First-principles data

At the r2SCAN level, K2O3Zr [No. 62] (for T = 300 K) shows a median speed (heat carriers along the worst direction) of 1.8 km/s and a median lifetime (heat carriers along the worst direction) of 2.2 ps.
At the r2SCAN level, langasite-type Ba3Ga3NbO14Si2 (for T = 300 K) shows a lattice thermal conductivity (a) of 2.4 W/(m K), a lattice thermal conductivity (b) of 2.4 W/(m K) and a lattice thermal conductivity (c) of 3.5 W/(m K).
According to HSE06, PbUO4 [Pbcm] has an electronic permittivity of 4.94, a refractive index of 2.22, a birefringence of 0.053, a reflectance below the gap of 0.144 and an electronic polarisability of 12.5 Å³ per formula unit.
According to HSE06 with spin–orbit coupling, free holes in Bi2GeO5 [No. 15] (remark: The holes are so heavy that they may hop rather than move in bands, which the calculation assumes) has a Seebeck coefficient at 900 K (doping 1e+18 per cm³) of 820 μV/K, a Seebeck coefficient at 900 K (doping 1e+19 per cm³) of 622 μV/K, a Seebeck coefficient at 900 K (doping 1e+20 per cm³) of 424 μV/K and a Seebeck coefficient at 900 K (doping 1e+21 per cm³) of 224 μV/K.
At the PBEsol with spin–orbit coupling level, tetradymite-type Hf2PTe2 shows a plasma energy (a) of 4.3 eV and a plasma energy (c) of 2.3 eV.
According to HSE06 with spin–orbit coupling, Ga4MgYb [No. 187] has a undoped Seebeck coefficient (a, 300 K) of -13 μV/K, a undoped Seebeck coefficient (a, 600 K) of -23 μV/K, a undoped Seebeck coefficient (a, 900 K) of -30 μV/K, a undoped Seebeck coefficient (c, 300 K) of 5 μV/K, a undoped Seebeck coefficient (c, 600 K) of 10 μV/K and a undoped Seebeck coefficient (c, 900 K) of 15 μV/K.
According to HSE06 with spin–orbit coupling, holes in Pb3SnTe4 [P4/mmm] has a highest power factor over relaxation time (with a coefficient of at least 100 microvolt per K, 300 K) of 3.0 ×10¹⁰ W/(m K² s).
According to r2SCAN, F6PdY [No. 2] has an isochoric specific heat at 298 K of 0.554 J/(g K).
According to r2SCAN, 4H-AlN [No. 186] (for T = 600 K) has a lattice thermal conductivity (a) of 100 W/(m K), a lattice thermal conductivity (b) of 100 W/(m K) and a lattice thermal conductivity (c) of 79 W/(m K).
At the HSE06 with spin–orbit coupling level, negative charge carriers (e⁻) in BaCuS3Y [No. 63] shows a highest power factor over relaxation time (300 K) of 3.5 ×10¹⁰ W/(m K² s), a highest power factor over relaxation time (600 K) of 9.9 ×10¹⁰ W/(m K² s) and a highest power factor over relaxation time (900 K) of 18 ×10¹⁰ W/(m K² s).
According to r2SCAN, Ca3O6RhSc [No. 167] (for T = 300 K) has a frequency below which heat is carried (50%) of 101 cm-1 and a frequency below which heat is carried (90%) of 294 cm-1.
According to r²SCAN with spin–orbit coupling, free holes in CdSTe4Zn4 [No. 44] has a highest power factor over relaxation time (300 K) of 4.4 ×10¹⁰ W/(m K² s), a highest power factor over relaxation time (600 K) of 12 ×10¹⁰ W/(m K² s) and a highest power factor over relaxation time (900 K) of 22 ×10¹⁰ W/(m K² s).